Q: What does r2SCAN give for a Zn atom (with a share of the trapped electrons; neighbours O at 1.98, 2.12 and 2.14 Å; nearest metal Zn at 2.57 Å; 1.67 Å from the defect) at an O vacancy (charge 0; the missing O was bonded to 1 In and 2 Zn; nearest metals Zn at 1.7 Å, Zn at 1.7 Å, In at 2.5 Å, Ga at 3.6 Å and Zn at 3.6 Å) in InGaZnO4 quenched into the amorphous state at 270 K ps⁻¹ (remark: a learned potential made the glass)?
A: The gain of s electrons in the atom's sphere (relative to the same atom without the defect) is 0.06.